Simulation summary

formula, space group, system, functional, result
KNaRbSb, "P3̄m1, no. 164", -, HSE06 hybrid DFT, elastic stiffness constant C33 22.94 GPa; elastic stiffness constant C44 8.02 GPa; polycrystalline Poisson's ratio ν (Hill average) 0.230; vL (polycrystal) 3.070 km/s; S-wave velocity of the polycrystalline material 1.817 km/s; Debye temperature derived from elastic moduli 175.6 K
CoMn₂Pd, "P4/mmm, no. 123", -, DFT (PBEsol), ρ 8.865 g/cc; average distance from each atom to its closest neighbor 2.559 Å; a-axis lattice constant 4.133 Å; unit-cell parameter c 3.019 Å; Pd-site bond length averaged over the 12 nearest neighbours 2.680 Å
TiTa2Mo5, I4/mmm, +1.6% uniaxial strain along [110], DFT-LDA, calculated bandgap energy 0.00 eV
Mg₃MnO₄, "Pmmm, no. 47", "(010) biaxial strain, ε = +0.8%", DFT-LDA, atomic volume 9.4 A^3/atom
ordered MoS₁.₂₅Se₀.₅Te₀.₂₅, "P3m1, no. 156", -, rev-vdW-DF2, atomic volume 19.3 A^3/atom
Rh3Ni3Ru2Al8, P4/mmm, +0.5% biaxial strain in the (001) plane, HISS, calculated bandgap energy 0.00 eV
ZrTa2W8, C2/m, -, r2SCAN meta-GGA, Zr-site bond length averaged over the 8 nearest neighbours 2.838 Å
Co₃Cr₂, "I4/mmm, no. 139", -, MEAM (force field), atomic volume 11.2 A^3/atom